Relaxed structures from a DFT study of Zn on Ga's site at the threading mixed (a+c) dislocation in GaN (P63mc)

They can include metastable forms and reference structures, such as a clean host or a free molecule. Learned potentials proposed many of the starting structures, and made any amorphous part.

The defect in the dipole's cell (Ga335N336Zn, charge -1), relaxed in r2SCAN:
672
Lattice="19.2073 -19.3712 2.4399 18.9034 19.3712 -3.2153 0 0 10.3674" pbc="T T T"
N 16.951 11.996 -1.871
N 20.166 11.986 -1.763
N 23.337 11.996 -1.802
N 15.479 14.845 -1.813
N 21.706 9.207 -1.708
N 18.727 14.773 -1.661
Ga 13.678 10.166 -1.554
N 21.921 14.765 -1.642
Ga 28.037 7.449 -1.509
Ga 26.442 10.161 -1.38
N 20.63 17.537 -1.434
N 17.453 17.574 -1.444
Ga 16.898 10.116 -1.281
Ga 15.342 12.946 -1.321
Ga 24.904 7.427 -1.21
Ga 20.128 10.123 -1.155
Ga 23.282 10.148 -1.19
Ga 24.931 12.91 -1.196
Ga 26.617 4.719 -1.126
Ga 18.555 7.353 -1.147
Ga 21.757 7.399 -1.087
Ga 18.579 12.894 -1.135
Ga 21.773 12.899 -1.102
Ga 17.158 15.698 -1.002
Ga 20.339 4.617 -0.912
Ga 23.511 4.651 -0.94
Ga 20.361 15.668 -0.943
Ga 28.59 2.092 -0.791
Ga 25.461 1.914 -0.69
Ga 19.085 18.449 -0.715
Ga 35.335 0.976 -0.63
Ga 32.202 1.267 -0.616
Ga 19.145 1.824 -0.616
Ga 22.304 1.869 -0.627
Ga 30.314 -0.508 -0.486
N 32.569 4.785 -0.372
Ga 21.062 -0.925 -0.288
Ga 24.223 -0.887 -0.316
Ga 27.363 -0.807 -0.331
N 7.076 4.641 -0.282
Ga 12.851 0.539 -0.125
Ga 34.169 3.786 -0.115
N 10.345 4.576 -0.116
N 8.857 7.398 -0.064
Ga 26.214 -3.63 0.027
Ga 9.881 0.84 0.028
Ga 3.567 0.916 0.049
Ga 6.731 0.909 0.036
N 31.304 -4.391 0.117
N 10.519 10.21 0.097
Ga 29.488 -3.551 0.243
N 12.113 7.327 0.217
Ga 16.794 -3.799 0.322
Ga 5.442 3.694 0.262
Ga 8.651 3.663 0.328
N 29.555 4.797 0.268
N 13.702 4.414 0.395
N 27.981 7.47 0.431
N 13.717 10.182 0.419
Ga 7.209 6.469 0.453
Ga 11.921 3.578 0.553
Ga 10.426 6.415 0.637
N 15.326 7.282 0.59
N 26.409 10.185 0.566
N 15.372 12.97 0.648
Ga 31.274 -6.288 0.723
N 12.204 -4.771 0.726
Ga 31.189 4.08 0.716
N 24.892 7.417 0.738
N 16.911 10.124 0.686
Ga 15.398 -6.588 0.836
N 26.595 4.689 0.816
N 18.564 7.328 0.818
N 20.105 10.141 0.813
N 23.284 10.173 0.772
N 18.569 12.921 0.825
N 24.896 12.95 0.754
N 10.644 -7.436 0.882
N 17.134 4.502 0.934
Ga 29.603 6.605 0.884
N 21.76 7.365 0.876
Ga 12.08 9.208 0.864
N 21.748 12.932 0.853
N 33.483 -1.651 0.998
N 20.366 4.575 1.049
N 23.527 4.617 1.013
Ga 13.672 6.291 1.014
N 17.132 15.729 0.959
N 20.323 15.706 1.014
Ga 13.843 -9.269 1.073
Ga 28.014 9.275 1.057
Ga 13.695 12.057 1.07
N 7.551 -7.386 1.228
Ga 13.846 -4.064 1.188
Ga 33.135 -3.532 1.247
N 28.648 2.008 1.159
Ga 15.278 9.175 1.187
N 19.043 18.494 1.239
Ga 12.274 -6.584 1.334
N 9.225 -4.665 1.263
N 35.356 1.031 1.33
N 32.234 1.343 1.323
N 19.172 1.774 1.344
N 22.337 1.83 1.332
N 25.5 1.872 1.269
Ga 26.496 6.536 1.312
Ga 24.874 9.251 1.336
Ga 16.936 11.979 1.347
N 30.295 -0.53 1.439
N 16.017 1.628 1.36
Ga 28.191 3.838 1.409
Ga 16.957 6.403 1.406
Ga 18.512 9.2 1.402
Ga 21.716 9.226 1.447
Ga 23.337 11.992 1.433
Ga 15.452 14.797 1.399
Ga 10.689 -9.24 1.498
N 6.159 -4.605 1.489
Ga 23.369 6.481 1.519
Ga 20.157 11.975 1.464
N 11.202 -1.986 1.562
N 24.248 -0.927 1.64
N 27.378 -0.854 1.619
Ga 15.631 3.501 1.606
Ga 20.193 6.452 1.551
Ga 18.704 14.741 1.56
Ga 21.902 14.74 1.587
N 8.057 -1.849 1.68
N 14.764 -1.368 1.709
N 17.907 -1.063 1.73
N 21.086 -0.969 1.67
Ga 35.144 -0.855 1.741
Ga 25.136 3.735 1.684
Ga 9.158 -6.506 1.775
Ga 10.828 -3.824 1.848
N 4.895 -1.831 1.755
N 12.834 0.568 1.805
Ga 18.821 3.652 1.752
Ga 22.002 3.701 1.773
N 34.144 3.868 1.819
Ga 17.431 17.533 1.78
Ga 20.602 17.508 1.793
Ga 32.114 -0.579 1.883
N 19.877 -3.753 2.027
N 23.035 -3.713 1.95
N 26.243 -3.673 1.989
N 3.593 0.943 2.004
N 6.755 0.939 1.991
N 9.895 0.881 1.98
Ga 27.156 1.035 1.991
Ga 30.355 1.472 2.026
N 23.068 -14.724 2.123
Ga 7.762 -3.711 2.129
Ga 17.677 0.826 2.113
Ga 20.812 0.911 2.085
Ga 23.973 0.952 2.051
Ga 33.848 2.015 2.128
N 19.9 -14.72 2.193
N 21.625 -6.488 2.193
N 24.817 -6.458 2.175
Ga 4.627 -3.696 2.247
N 29.51 -3.558 2.189
N 5.467 3.719 2.22
N 21.63 -11.979 2.272
N 24.826 -11.968 2.252
N 23.269 -9.224 2.263
N 26.485 -9.196 2.321
N 28.056 -6.397 2.324
N 16.773 -3.885 2.259
Ga 14.656 0.575 2.255
N 8.681 3.698 2.291
N 16.784 -14.654 2.387
N 18.476 -11.967 2.435
N 20.094 -9.246 2.363
N 18.475 -6.539 2.377
Ga 19.56 -1.885 2.446
Ga 22.721 -1.839 2.39
Ga 25.885 -1.789 2.384
Ga 29.051 -1.665 2.359
Ga 12.878 -1.4 2.406
Ga 9.703 -1.005 2.383
Ga 6.518 -0.933 2.447
N 7.23 6.488 2.413
Ga 19.607 -18.453 2.523
Ga 16.393 -2.037 2.538
Ga 3.346 -0.927 2.485
N 11.952 3.595 2.51
N 31.068 3.761 2.532
N 16.939 -9.256 2.623
N 10.46 6.431 2.604
Ga 21.475 -15.686 2.724
N 31.338 -6.291 2.702
Ga 21.495 -4.622 2.695
Ga 24.671 -4.582 2.671
Ga 11.562 1.7 2.712
Ga 2.044 1.845 2.732
Ga 5.211 1.848 2.709
Ga 8.383 1.816 2.722
Ga 18.337 -15.677 2.839
N 15.336 -11.935 2.756
Ga 23.239 -7.37 2.847
N 15.341 -6.562 2.775
Ga 27.929 -4.493 2.797
N 29.547 6.54 2.822
N 12.112 9.2 2.836
Ga 20.063 -12.919 2.943
Ga 23.223 -12.908 2.853
Ga 21.698 -10.153 2.941
Ga 24.875 -10.125 2.913
Ga 26.443 -7.325 2.902
Ga 18.391 -4.683 2.863
Ga 7.097 4.613 2.94
Ga 32.672 4.687 2.875
Ga 28.083 -10.111 3.035
N 13.788 -9.24 3.013
Ga 20.09 -7.409 2.955
N 13.729 -3.783 3.006
N 13.731 6.3 2.991
N 27.972 9.245 2.998
N 13.714 12.07 3.043
Ga 18.553 -10.162 3.122
Ga 29.678 -7.27 3.138
Ga 10.356 4.532 3.096
Ga 16.939 -12.884 3.181
N 12.204 -11.895 3.203
Ga 16.969 -7.44 3.239
N 33.116 -3.53 3.2
Ga 8.849 7.381 3.152
N 15.301 9.173 3.158
N 12.215 -6.528 3.274
Ga 15.319 -4.723 3.333
N 28.097 3.743 3.348
N 26.448 6.487 3.256
N 24.856 9.231 3.277
Ga 10.488 10.197 3.309
N 16.953 11.997 3.314
N 10.638 -9.207 3.439
Ga 31.362 -4.425 3.356
N 16.974 6.377 3.372
Ga 12.079 7.301 3.427
N 18.516 9.192 3.357
N 21.709 9.216 3.4
N 20.169 11.995 3.415
N 23.337 12.006 3.376
N 15.479 14.846 3.371
Ga 15.413 -10.143 3.45
N 15.542 3.517 3.536
Ga 29.698 4.746 3.513
N 20.174 6.422 3.502
N 23.343 6.444 3.463
N 18.727 14.774 3.521
N 21.922 14.768 3.542
Ga 13.83 -12.801 3.599
N 25.072 3.677 3.63
Ga 13.76 4.424 3.639
Ga 13.678 10.166 3.63
Ga 13.838 -7.445 3.672
N 9.105 -6.462 3.719
N 35.108 -0.813 3.693
N 18.769 3.617 3.709
N 21.949 3.653 3.727
Ga 28.038 7.451 3.675
N 20.629 17.539 3.75
N 17.453 17.575 3.739
N 10.736 -3.74 3.783
N 32.084 -0.565 3.819
Ga 15.298 7.293 3.801
Ga 26.445 10.162 3.811
Ga 12.264 -10.107 3.87
Ga 16.897 10.117 3.91
Ga 15.343 12.947 3.865
Ga 12.349 -4.729 3.971
N 20.756 0.859 4.039
N 23.909 0.894 4.007
N 27.089 0.974 3.951
N 30.29 1.358 3.966
Ga 18.552 7.354 4.046
Ga 24.907 7.429 3.982
Ga 20.116 10.134 4.046
Ga 23.298 10.162 4.009
Ga 24.932 12.915 3.995
Ga 10.704 -7.417 4.126
N 7.701 -3.658 4.075
N 17.624 0.786 4.062
N 33.842 2.094 4.077
Ga 17.09 4.559 4.148
Ga 26.617 4.72 4.058
Ga 21.758 7.392 4.113
Ga 18.58 12.897 4.056
Ga 21.774 12.903 4.091
N 4.578 -3.651 4.199
Ga 33.465 -1.726 4.218
N 14.619 0.548 4.188
Ga 17.158 15.699 4.183
Ga 20.361 15.669 4.242
N 22.669 -1.892 4.344
N 25.835 -1.847 4.339
N 28.976 -1.757 4.314
N 12.825 -1.327 4.342
N 9.646 -0.953 4.342
Ga 20.339 4.621 4.28
Ga 23.512 4.655 4.251
N 19.508 -1.94 4.401
N 3.296 -0.882 4.44
N 6.462 -0.884 4.403
Ga 28.59 2.093 4.392
N 19.629 -18.419 4.479
Ga 7.57 -7.388 4.47
Ga 9.252 -4.692 4.506
N 16.391 -2.115 4.489
Ga 25.461 1.916 4.494
Ga 19.085 18.45 4.469
N 21.445 -4.663 4.647
N 24.643 -4.618 4.631
Ga 35.336 0.975 4.554
Ga 32.202 1.266 4.567
Ga 15.99 1.712 4.582
Ga 19.145 1.826 4.569
Ga 22.305 1.871 4.558
N 21.493 -15.66 4.677
Ga 6.15 -4.626 4.724
Ga 30.314 -0.508 4.698
N 11.499 1.781 4.67
N 1.996 1.888 4.685
N 5.167 1.89 4.664
N 8.343 1.865 4.679
N 18.343 -15.642 4.788
N 23.232 -12.891 4.808
N 23.219 -7.386 4.802
N 18.316 -4.74 4.808
N 27.918 -4.545 4.767
Ga 11.149 -2.073 4.795
N 32.569 4.784 4.811
N 20.056 -12.902 4.893
N 21.683 -10.151 4.892
N 24.879 -10.122 4.87
N 20.047 -7.429 4.902
N 26.446 -7.341 4.865
Ga 8.024 -1.886 4.906
Ga 14.736 -1.284 4.945
Ga 21.062 -0.924 4.896
Ga 24.223 -0.886 4.868
Ga 27.363 -0.807 4.853
N 7.075 4.641 4.902
N 28.106 -10.112 5.001
Ga 4.865 -1.859 4.983
Ga 17.887 -0.996 4.951
N 16.912 -12.861 5.122
N 18.519 -10.161 5.066
N 29.712 -7.287 5.112
Ga 12.851 0.539 5.058
Ga 34.17 3.785 5.069
N 10.345 4.576 5.067
N 8.857 7.398 5.119
Ga 18.093 -17.507 5.243
N 16.903 -7.47 5.181
Ga 23.012 -3.676 5.177
Ga 26.214 -3.63 5.211
Ga 9.881 0.839 5.212
Ga 3.567 0.915 5.232
Ga 6.73 0.909 5.22
N 15.204 -4.813 5.27
N 31.304 -4.391 5.3
Ga 19.864 -3.709 5.259
N 10.516 10.21 5.281
Ga 19.953 -14.757 5.427
Ga 23.104 -14.753 5.352
N 15.361 -10.159 5.392
Ga 21.625 -6.46 5.426
Ga 24.801 -6.429 5.401
Ga 29.488 -3.551 5.426
Ga 5.442 3.693 5.445
N 12.112 7.327 5.4
N 13.766 -12.842 5.538
Ga 21.661 -11.991 5.505
Ga 24.838 -11.977 5.478
Ga 23.276 -9.214 5.493
Ga 26.473 -9.19 5.543
Ga 28.022 -6.376 5.543
Ga 16.794 -3.799 5.505
Ga 8.65 3.663 5.512
N 29.557 4.795 5.452
Ga 16.858 -14.707 5.628
Ga 20.121 -9.238 5.6
N 13.767 -7.478 5.612
Ga 18.497 -6.509 5.618
N 13.7 4.413 5.578
Ga 7.209 6.469 5.636
N 27.984 7.468 5.615
N 13.711 10.182 5.602
Ga 18.527 -11.987 5.674
Ga 11.92 3.578 5.736
N 12.206 -10.136 5.81
Ga 10.426 6.414 5.82
N 15.323 7.281 5.773
N 26.423 10.183 5.752
N 15.37 12.972 5.831
Ga 16.986 -9.267 5.864
Ga 31.274 -6.287 5.907
N 12.204 -4.77 5.909
Ga 31.191 4.078 5.9
N 24.894 7.416 5.926
N 16.895 10.123 5.872
N 23.331 10.204 5.921
N 24.902 12.962 5.942
Ga 15.401 -11.972 5.997
Ga 15.399 -6.588 6.02
N 26.598 4.688 6
N 18.561 7.328 6.006
N 21.763 7.302 6.029
Ga 12.077 9.208 6.047
N 20.049 10.172 5.963
N 18.563 12.934 6.013
N 21.748 12.933 6.042
N 10.643 -7.435 6.065
N 17.13 4.5 6.117
Ga 29.605 6.603 6.067
N 17.13 15.734 6.143
N 33.483 -1.651 6.182
N 20.357 4.561 6.237
N 23.535 4.606 6.2
Ga 13.671 6.29 6.197
Ga 28.02 9.273 6.242
N 20.323 15.709 6.199
Ga 13.843 -9.269 6.257
N 28.649 2.007 6.343
Ga 13.694 12.056 6.253
Ga 12.271 -11.932 6.445
N 7.55 -7.385 6.413
N 9.225 -4.664 6.447
Ga 13.846 -4.063 6.372
Ga 33.135 -3.532 6.431
Ga 15.272 9.175 6.371
N 19.042 18.495 6.423
Ga 12.274 -6.584 6.518
N 35.356 1.032 6.513
N 32.234 1.343 6.507
N 16.016 1.627 6.544
N 19.169 1.767 6.528
N 22.337 1.826 6.516
N 25.502 1.868 6.453
Ga 26.494 6.536 6.496
Ga 24.862 9.259 6.512
Ga 16.937 11.979 6.527
N 30.296 -0.531 6.623
Ga 28.193 3.837 6.593
Ga 16.958 6.403 6.589
Ga 18.521 9.209 6.579
Zn 21.713 9.226 6.639
Ga 20.154 11.959 6.64
Ga 23.34 11.979 6.609
Ga 15.452 14.798 6.582
Ga 10.69 -9.239 6.682
N 6.16 -4.603 6.672
N 11.202 -1.985 6.746
Ga 20.207 6.455 6.726
Ga 23.356 6.482 6.694
Ga 18.702 14.745 6.743
N 24.248 -0.928 6.823
N 27.379 -0.856 6.803
Ga 15.629 3.5 6.79
Ga 21.901 14.739 6.77
N 4.895 -1.83 6.939
N 8.057 -1.848 6.863
N 14.763 -1.37 6.892
N 17.905 -1.066 6.914
N 21.085 -0.971 6.853
Ga 35.144 -0.854 6.925
Ga 18.817 3.646 6.937
Ga 25.138 3.731 6.868
Ga 9.158 -6.505 6.96
Ga 10.828 -3.824 7.032
N 12.834 0.568 6.989
Ga 22 3.7 6.953
N 34.144 3.868 7.003
Ga 17.43 17.535 6.964
Ga 20.602 17.509 6.976
N 23.035 -3.714 7.134
Ga 32.114 -0.579 7.067
N 18.045 -17.456 7.196
N 19.877 -3.754 7.21
N 26.242 -3.674 7.172
N 3.593 0.944 7.188
N 6.755 0.94 7.175
N 9.895 0.881 7.164
Ga 23.973 0.951 7.235
Ga 27.157 1.034 7.175
Ga 30.355 1.47 7.21
N 23.068 -14.725 7.307
Ga 7.763 -3.71 7.313
Ga 17.675 0.822 7.297
Ga 20.811 0.909 7.269
Ga 33.848 2.015 7.312
N 19.9 -14.72 7.376
N 24.826 -11.968 7.436
N 23.269 -9.224 7.447
N 21.624 -6.488 7.377
N 24.817 -6.459 7.358
N 16.773 -3.886 7.443
Ga 4.628 -3.694 7.432
N 29.509 -3.559 7.373
Ga 14.655 0.574 7.439
N 5.467 3.72 7.403
N 21.63 -11.98 7.456
N 20.095 -9.246 7.547
N 26.484 -9.196 7.504
N 28.056 -6.397 7.508
Ga 29.051 -1.666 7.543
N 8.681 3.698 7.475
N 16.784 -14.655 7.571
N 18.476 -11.968 7.619
N 18.476 -6.539 7.561
Ga 19.559 -1.886 7.63
Ga 22.721 -1.839 7.574
Ga 25.885 -1.789 7.567
Ga 12.877 -1.4 7.59
Ga 9.703 -1.005 7.566
Ga 6.518 -0.933 7.631
N 7.23 6.488 7.597
Ga 19.607 -18.454 7.707
Ga 16.392 -2.039 7.722
Ga 3.346 -0.926 7.669
N 11.952 3.594 7.694
N 31.069 3.761 7.716
N 16.94 -9.256 7.806
N 10.46 6.431 7.787
Ga 21.475 -15.686 7.908
N 15.337 -11.935 7.939
N 31.337 -6.29 7.885
Ga 21.495 -4.622 7.878
Ga 24.671 -4.582 7.855
Ga 11.562 1.7 7.896
Ga 2.044 1.845 7.915
Ga 5.211 1.849 7.893
Ga 8.383 1.816 7.906
Ga 18.337 -15.677 8.023
Ga 23.223 -12.909 8.037
Ga 23.239 -7.37 8.031
N 15.342 -6.562 7.959
Ga 18.39 -4.684 8.047
Ga 27.929 -4.494 7.981
N 29.547 6.539 8.006
N 12.112 9.199 8.021
Ga 20.063 -12.92 8.127
Ga 21.698 -10.153 8.124
Ga 24.874 -10.125 8.096
Ga 20.09 -7.41 8.139
Ga 26.443 -7.325 8.085
Ga 7.097 4.613 8.123
Ga 32.672 4.687 8.059
Ga 28.082 -10.111 8.219
N 13.79 -9.24 8.197
N 13.729 -3.783 8.19
N 13.731 6.299 8.175
N 27.973 9.243 8.184
N 13.713 12.069 8.227
Ga 18.554 -10.163 8.305
Ga 29.678 -7.27 8.322
Ga 10.356 4.532 8.28
Ga 8.849 7.381 8.336
N 15.3 9.171 8.344
Ga 16.94 -12.885 8.365
N 12.206 -11.896 8.386
Ga 16.969 -7.441 8.422
N 33.115 -3.529 8.384
N 26.448 6.486 8.44
N 12.216 -6.528 8.457
Ga 15.319 -4.724 8.517
Ga 31.362 -4.425 8.539
N 28.098 3.742 8.532
N 18.518 9.193 8.547
N 24.852 9.232 8.465
Ga 10.488 10.197 8.493
Ga 15.415 -10.143 8.634
N 10.643 -9.207 8.622
N 16.975 6.375 8.556
Ga 12.079 7.3 8.61
N 15.542 3.517 8.72
Ga 29.698 4.746 8.697
N 20.178 6.417 8.689
N 23.337 6.439 8.652
Ga 13.831 -12.802 8.782
N 25.073 3.674 8.815
Ga 13.76 4.423 8.823
Ga 13.839 -7.446 8.856
N 9.107 -6.461 8.902
N 35.107 -0.811 8.877
N 18.768 3.613 8.894
N 21.949 3.648 8.909
N 10.736 -3.739 8.967
N 32.084 -0.564 9.003
Ga 15.299 7.292 8.984
Ga 12.266 -10.108 9.054
N 27.089 0.973 9.135
N 30.29 1.357 9.149
Ga 12.349 -4.729 9.155
N 17.624 0.784 9.246
N 20.755 0.857 9.223
N 23.909 0.893 9.191
Ga 10.705 -7.418 9.309
N 7.703 -3.654 9.259
N 33.841 2.095 9.261
Ga 17.09 4.558 9.331
N 4.578 -3.648 9.384
Ga 33.465 -1.726 9.402
N 14.619 0.548 9.372
N 22.669 -1.893 9.528
N 25.835 -1.848 9.523
N 28.976 -1.757 9.498
N 12.825 -1.327 9.526
N 9.647 -0.951 9.526
N 19.508 -1.941 9.585
N 3.296 -0.88 9.623
N 6.462 -0.883 9.587
N 19.629 -18.419 9.663
Ga 7.569 -7.389 9.651
Ga 9.252 -4.692 9.69
N 16.391 -2.115 9.673
N 21.445 -4.664 9.831
N 24.643 -4.618 9.815
Ga 15.99 1.712 9.765
N 5.167 1.891 9.848
N 21.493 -15.66 9.861
Ga 6.152 -4.622 9.908
N 11.499 1.782 9.854
N 1.996 1.889 9.869
N 8.343 1.865 9.863
N 18.343 -15.641 9.972
N 23.232 -12.891 9.991
N 23.219 -7.386 9.986
N 26.446 -7.342 10.049
N 18.316 -4.741 9.992
N 27.918 -4.546 9.951
Ga 11.149 -2.073 9.979
N 20.056 -12.901 10.077
N 21.683 -10.151 10.075
N 24.879 -10.122 10.054
N 20.046 -7.429 10.086
Ga 8.025 -1.884 10.09
Ga 14.736 -1.284 10.129
Ga 17.886 -0.997 10.135
N 28.105 -10.112 10.185
Ga 4.865 -1.857 10.167
N 16.912 -12.861 10.306
N 18.519 -10.161 10.25
N 29.712 -7.288 10.295
Ga 18.093 -17.506 10.426
N 16.903 -7.47 10.365
Ga 19.864 -3.71 10.443
Ga 23.012 -3.676 10.361
Ga 23.104 -14.753 10.536
N 15.204 -4.813 10.454
Ga 19.953 -14.757 10.611
N 15.361 -10.159 10.575
Ga 21.625 -6.461 10.609
Ga 24.801 -6.43 10.584
N 13.766 -12.842 10.722
Ga 21.661 -11.991 10.689
Ga 24.838 -11.977 10.662
Ga 23.276 -9.214 10.677
Ga 26.473 -9.19 10.726
Ga 28.022 -6.376 10.726
Ga 16.858 -14.707 10.811
Ga 20.121 -9.238 10.783
N 13.767 -7.479 10.796
Ga 18.497 -6.509 10.802
Ga 18.527 -11.987 10.858
N 12.206 -10.136 10.994
Ga 16.986 -9.267 11.048
Ga 15.401 -11.972 11.181
Ga 12.27 -11.932 11.629
N 18.045 -17.455 12.38
